Formula	System	Method	Remark	Energy of reactive adsorption from the gas phase, negative for exothermic adsorption [eV]
HCOOH on amorphous SiO2 with 2.1 trimethylsiloxy (OSiMe3) and 2.1 OH groups per nm²	coverage 0.69 per nm², reacted: C2H5O2 (with CH3 from the surface, on Si)	HSE06-D3//r2SCAN+rVV10	not checked against measurements; one small patch, and a learned potential made the glass; the surface is metastable, as it has a lower form; other products may be lower	-1.28
Sn(NMe2)4 adsorbed on Si(100)-(2×1), with one H on each dimer atom	coverage 0.85 per nm², reacted: split into SnC6H18N3 (on Si) and C2H6N (on Si), 1 Sn-N bond opened	HSE06-D3//r2SCAN+rVV10	not checked against measurements; other products may be lower	-1.38
Hf(NMe2)4 adsorbed on hydroxylated monoclinic HfO2(-111), with 2.3 terminal OH and 2.3 bridging OH per nm²	coverage 0.76 per nm², reacted: split into HfC6H18N3 (on Hf and O) and C2H7N (with H from the surface, unbound), 1 Hf-N bond opened	r2SCAN+rVV10	not checked against measurements; other products may be lower	-4.08